Computed values

Calculations on the ligand transfer F* + B(CH3)3 → CH3* + BF(CH3)2, which hands CH3 to a top Zr atom (originally bonded to 6 F) on β-ZrF4 (-111) surface (1.80 nm² supercell) with transition-state theory on HSE06-D3(BJ)//r2SCAN+rVV10 (remark: r2SCAN+rVV10 missed its lab check on barriers; a lower path may exist; the products lie above the transition state) yield a log10 of the rate of crossing the barrier in s⁻¹ (from the gas at 1 Torr, per free site, 150 °C) of -9.2, a log10 of the rate of crossing the barrier in s⁻¹ (from the gas at 1 Torr, per free site, 250 °C) of -7.5, a log10 of the rate of crossing the barrier in s⁻¹ (from the gas at 1 Torr, per free site, 350 °C) of -6.3, a log10 of the rate constant of crossing the barrier in s⁻¹ (from the adsorbed state, 150 °C) of -1.7, a log10 of the rate constant of crossing the barrier in s⁻¹ (from the adsorbed state, 250 °C) of 0.6 and a log10 of the rate constant of crossing the barrier in s⁻¹ (from the adsorbed state, 350 °C) of 2.2.